{"formula": "LaIrSiN(100)", "sg": "P4/nmm", "case": "LaIrSiN termination above LaIrSiN", "xc": "r2SCAN meta-GGA", "out-of-plane displacement of outer lanthanum atoms (positive away from the slab centre) [Å]": -0.23, "out-of-plane displacement of outer iridium atoms (positive away from the slab centre) [Å]": -0.08, "out-of-plane displacement of outer silicon atoms (positive away from the slab centre) [Å]": 0.12, "out-of-plane displacement of outer nitrogen atoms (positive away from the slab centre) [Å]": -0.43}
{"formula": "BaVAs2O8", "sg": "P21/c", "case": "(010) surface, ending in O over O, As and O, from the bulk band edges", "xc": "HSE06 hybrid DFT", "electron affinity [eV]": 4.58}
{"formula": "Y2Bi2O7", "sg": "P21", "case": "(001) surface, ending in O over Bi, from the bulk band edges", "xc": "r2SCAN meta-GGA", "VBM depth below vacuum [eV]": 5.87}
{"formula": "Y₂MnS₄(010)", "sg": "Cmc2₁", "case": "S termination above S and Y", "xc": "r2SCAN meta-GGA", "surface energy [J/m^2]": 1.04}
{"formula": "BaSrSiO₄", "sg": "Pnma", "case": "randomly substituted solid solution", "xc": "r2SCAN meta-GGA", "remark": "The cell didn't keep the structure that is given, since the atoms of one kind of site moved 0.28 Å together, so its values are those of a distorted form", "E_form [eV atom⁻¹]": -3.26}
{"formula": "SrAu₂O₄", "sg": "I4₁/a", "case": "C replacing O, reservoirs: phases into which the host would decompose", "xc": "r²SCAN with HSE06 band edges", "E_form (EF at midgap) [eV]": 7.86}
{"formula": "Ag₂HgSiS₄", "sg": "I4̄2m", "case": "H interstitial, in the growth regime where the defect forms most readily", "xc": "r²SCAN with HSE06 band edges", "remark": "further charges may be stable", "charge-state +1 formation energy (EF at the VB maximum) [eV]": 0.25, "charge-state -1 formation energy (EF at the VB maximum) [eV]": 3.22}
{"formula": "TbBi₂O₄Br", "sg": "P4/mmm", "xc": "r²SCAN with HSE06 band edges", "p-type pinning level above the valence band edge [eV]": 0.69, "n-type Fermi-level limit below the conduction band edge [eV]": -0.68}